Calculated properties

formula & space group & case & method & remark & site energy at 0.9 Å from the fault center toward the anion face (cubic stacking) [eV] & relative energy of the site with local hexagonal stacking 1.6 Å from the fault midplane on the cation-face side [eV] & site energy at 3.5 Å from the fault center toward the anion face (cubic stacking) [eV] & relative energy of the site with local hexagonal stacking 4.1 Å from the fault midplane on the cation-face side [eV] & relative energy of the site with local hexagonal stacking 14.2 Å from the fault midplane on the cation-face side [eV] \\
\hline
SiC & #186 & Hf substituting for Si at the (0001) single Shockley-type stacking fault, (3,1) in Zhdanov notation,, 4H structure, Zhdanov indices listed towards the silicon face, 0 charge state, its cubic site in the unfaulted crystal taken as zero & r²SCAN (VASP) & not checked against measurements & 0.212 & 0.202 & 0.009 & -0.006 & 0.231 \\